Simulation summary

P2_1/c Pb2O3 (10-1)/Fm-3m Na2Se (110) heterojunction by r2SCAN+rVV10 with HSE06 band edges → valence-band edge of Pb2O3 above that of Na2Se -0.29 eV, conduction-band edge of Pb2O3 above that of Na2Se -1.25 eV
Fm-3m Mg2Ge (110)/P2_13 RuSi (110) heterojunction by r2SCAN+rVV10 with HSE06 band edges → valence-band edge of Mg2Ge above that of RuSi -0.37 eV, conduction-band edge of Mg2Ge above that of RuSi -0.65 eV
Fm-3m CdO (100)/P2_1/c ZrO2 (11-1) heterojunction by r2SCAN+rVV10 with HSE06 band edges → valence-band edge of CdO above that of ZrO2 0.44 eV, conduction-band edge of CdO above that of ZrO2 -3.88 eV
R-3 CaSnO3 (0001)/P4_12_12 SiO2 (101) heterojunction by r2SCAN+rVV10 with HSE06 band edges → valence-band edge of CaSnO3 above that of SiO2 3.39 eV, conduction-band edge of CaSnO3 above that of SiO2 0.64 eV
F-43m GaN(110) on Pbcn CaB2O4(101) by r2SCAN+rVV10 with HSE06 band edges → valence-band edge of GaN above that of CaB2O4 2.26 eV, conduction-band edge of GaN above that of CaB2O4 -1.95 eV
Ia-3 Dy2O3 (110)/F-43m GaSb (110) heterojunction by r2SCAN+rVV10 with HSE06 band edges (remark: 4f levels left out) → valence-band edge of Dy2O3 above that of GaSb -2.63 eV, conduction-band edge of Dy2O3 above that of GaSb 2.25 eV
I-42d ZnSiAs2(110) on Fd-3m Ge(110) by r2SCAN+rVV10 (remark: not checked against measurements) → valence-band edge of ZnSiAs2 above that of Ge -0.71 eV, conduction-band edge of ZnSiAs2 above that of Ge 0.25 eV
I4_1/a ZrGeO4 (001)/Ia-3 In2O3 (100) heterojunction by r2SCAN+rVV10 with HSE06 band edges → valence-band edge of ZrGeO4 above that of In2O3 -0.85 eV, conduction-band edge of ZrGeO4 above that of In2O3 2.37 eV
I41/amd YPO4(110) on Fm-3m BaSe(100) by r2SCAN+rVV10 with HSE06 band edges → valence-band edge of YPO4 above that of BaSe -3.23 eV, conduction-band edge of YPO4 above that of BaSe 1.97 eV
Pnma SrGd2O4 (100)/P2_1/m V2O5 (001) heterojunction by r2SCAN+rVV10 with HSE06 band edges (remark: 4f levels left out) → valence-band edge of SrGd2O4 above that of V2O5 1.67 eV, conduction-band edge of SrGd2O4 above that of V2O5 3.92 eV
I-42d ZnGeAs2 (100)/I-42d CdSnP2 (100) heterojunction, fit 2 by hybrid DFT (HSE06) (remark: not checked against measurements) → valence-band edge of ZnGeAs2 above that of CdSnP2 0.40 eV, conduction-band edge of ZnGeAs2 above that of CdSnP2 0.24 eV
P42/m PdS(001) on Fd-3m Ge(100) by r2SCAN+rVV10 with HSE06 band edges → valence-band edge of PdS above that of Ge -0.92 eV, conduction-band edge of PdS above that of Ge -0.71 eV
F-43m InAs (110)/Fm-3m CsH (100) heterojunction by r2SCAN+rVV10 with HSE06 band edges → valence-band edge of InAs above that of CsH 0.36 eV, conduction-band edge of InAs above that of CsH -2.57 eV
P6_3mc CdS (10-10)/Pnma SrH2 (100) heterojunction by r2SCAN+rVV10 with HSE06 band edges → valence-band edge of CdS above that of SrH2 -0.07 eV, conduction-band edge of CdS above that of SrH2 -2.09 eV
P6_3mc GaN (11-20)/P6_3mc InN (10-10) heterojunction by r2SCAN+rVV10 with HSE06 band edges → valence-band edge of GaN above that of InN -0.70 eV, conduction-band edge of GaN above that of InN 1.81 eV; vs observed: InN on GaN: Schottky barrier for electrons = 0.94 eV (298 K, InN/GaN heterojunction, capacitance-voltage); the interface of InN with GaN: valence band offset = 0.59 eV (in size, heterojunction listed as GaN/InN; depends on growth order, in-situ XPS)
Fm-3m CaSe (100)/F-43m LiAlSi (100) heterojunction by r2SCAN+rVV10 with HSE06 band edges → valence-band edge of CaSe above that of LiAlSi -2.20 eV, conduction-band edge of CaSe above that of LiAlSi 0.18 eV
I4mm Pb2ZrTiO6(100) [perovskite (110)] on Pnma Bi2S3(100) by r2SCAN+rVV10 with HSE06 band edges → valence-band edge of Pb2ZrTiO6 above that of Bi2S3 -0.83 eV
Fm-3m MgO (100)/P4/nmm PrSF (001) heterojunction by r2SCAN+rVV10 with HSE06 band edges (remark: 4f levels left out) → valence-band edge of MgO above that of PrSF 0.37 eV, conduction-band edge of MgO above that of PrSF 4.99 eV
R3c BaB2O4(11-20) on R3m InSe(0001) by r2SCAN+rVV10 with HSE06 band edges → valence-band edge of BaB2O4 above that of InSe -0.95 eV, conduction-band edge of BaB2O4 above that of InSe 4.65 eV
I23 Bi12GeO20(100) on F-43m SiC(100) by r2SCAN+rVV10 with HSE06 band edges → valence-band edge of Bi12GeO20 above that of SiC -1.34 eV
I-42d CdGeAs2 (110)/P-4m2 InGaAs2 (112) [zincblende (110)] heterojunction, fit 2 by r2SCAN+rVV10 (remark: not checked against measurements) → valence-band edge of CdGeAs2 above that of InGaAs2 -0.02 eV, conduction-band edge of CdGeAs2 above that of InGaAs2 -0.14 eV
I-42d AgGaTe2 (110)/I-42d AgInSe2 (110) heterojunction by r2SCAN+rVV10 with dielectric-dependent hybrid r2SCAN band edges (remark: not checked against measurements) → valence-band edge of AgGaTe2 above that of AgInSe2 0.61 eV, conduction-band edge of AgGaTe2 above that of AgInSe2 0.72 eV
I4_1/amd ScVO4 (100)/I-42d AgGaTe2 (101) heterojunction by r2SCAN+rVV10 with HSE06 band edges → valence-band edge of ScVO4 above that of AgGaTe2 -3.75 eV, conduction-band edge of ScVO4 above that of AgGaTe2 -0.67 eV
I4/mmm Sr3Ti2O7 (001)/P6_3mc InN (10-10) heterojunction by r2SCAN+rVV10 with HSE06 band edges → valence-band edge of Sr3Ti2O7 above that of InN -1.05 eV, conduction-band edge of Sr3Ti2O7 above that of InN 1.72 eV